Ca2IrGe2 [P4/mbm] by DFT (r2SCAN) => shortest Ge–Ge bond length 2.55 Å, minimum Ir–Ge interatomic distance 2.59 Å, minimum Ca–Ge interatomic distance 2.89 Å
LaMg2Sb2 [P-3m1, no. 164] by r2SCAN+rVV10 => colour parameter L* 67, color coordinate a* -5, CIE 1976 b* coordinate -3, chroma C* 6